We ran r²SCAN+SOC on the (100) surface of Pt2CuGa (I4/mmm) (6.0 Å film) and found that its surface energy γ is 1.79 J m-2. When Zn substituting for Al (8-fold site) in Al3 Nb1 Rh2 (No. 123) (on 1 of 12 sublattice sites) is calculated with r2SCAN, the lattice constant a is 2.955 Å, the lattice constant c is 9.859 Å, the mean distance between the dopant and its 8 nearest neighbours is 2.592 Å and the relative change in volume per atom is -0.027 %. We ran AM05+U on antifluorite Li<sub>6</sub>CoO<sub>4</sub> and found that its theoretical widest band gap in the vicinity of the Fermi level is 2.158 eV and its theoretical electronic gap between occupied and empty levels is 2.158 eV. We ran r2SCAN on Si substituting for Sb (site 3 of 4) in Al2 As1 In3 Sb4 (No. 5) (on 1 of 12 sublattice sites) and found that its lattice constant a is 6.245 Å, its lattice parameter b is 31.52 Å, its lattice constant c is 4.421 Å, its mean distance between the dopant and its 4 nearest neighbours is 2.474 Å and its relative change in volume per atom is -1.585 %. We ran AM05 on a neutral Y interstitial in RbYIn2Cl6 (R3) (30-atom cell) and found that its total spin magnetic moment of the cell is 1 Bohr magnetons and its maximum local spin moment is 0.436 Bohr magnetons. When a neutral Ni vacancy in Al1 Ni3 (No. 194) (calculated in a cell of 24 atoms) is calculated with r2SCAN, the DOS within ~0.4 eV of E<sub>F</sub> is 0.755 states/eV per atom, the electron spin polarization in an energy window around E<sub>F</sub> is -39.07 % and the maximum local spin moment is 0.331 Bohr magnetons. We ran r²SCAN-L on Bi1 Ca1 Pd1 (No. 216) (remark: doubtful: it includes the strain energy of another functional's geometry) and found that its E<sub>f</sub> is -0.72 eV/atom. We ran r²SCAN+rVV10 on the (110) surface of Co3 Cu1 Pt4 (No. 123) (d<sub>slab</sub> = 5.7 Å) (remark: doubtful: it includes the strain energy of another functional's geometry) and found that its surface energy γ is 2.50 J m-2.